Calculated properties

- ordered Hf$_{0.5}$Zr$_{0.5}$N (No. 187), uniaxially strained by -2% along [0001]: r²SCAN average transverse strain 0.367 %
- MoWTa$_{2}$Se$_{8}$ (No. 156), uniaxially strained by +1.5% along [11$\bar{2}$0]: PBE+D3(BJ) average transverse strain -0.289 %
- O3-CoNaO$_{2}$ (No. 166), uniaxially strained by +2.4% along [1$\bar{1}$00]: r²SCAN average transverse strain -0.547 %
- SnZrBa$_{6}$O$_{2}$ (No. 123), uniaxially strained by +2% along [001]: LDA average transverse strain -0.459 %
- ordered Ga$_{0.75}$Al$_{0.25}$As (No. 156), uniaxially strained by +1.2% along [0001]: r²SCAN average transverse strain -0.183 %
- PbAuO$_{2}$ (No. 194), uniaxially strained by +0.8% along [0001]: PBE average transverse strain -0.433 %
- Sn2Si3Ge5 (R3m), -0.75% uniaxial strain along [0001]: PBE average transverse strain 0.127 %
- ordered Ta$_{0.25}$Nb$_{0.75}$N (No. 187), uniaxially strained by +0.75% along [0001]: PBEsol average transverse strain -0.135 %
- CuPt-ordered InGaSb2 (R3m), +2% uniaxial strain along [11-20]: PBEsol average transverse strain -0.555 %
- KScSTe (R3m), +1.5% uniaxial strain along [11-20]: PBE average transverse strain -0.367 %
- Pb3Sn2Se2Te3 (I4mm), +3% uniaxial strain along [110]: PBE average transverse strain -0.277 %
- Ni$_{5}$Gd (No. 191), uniaxially strained by -3% along [11$\bar{2}$0]: PBEsol average transverse strain 0.938 %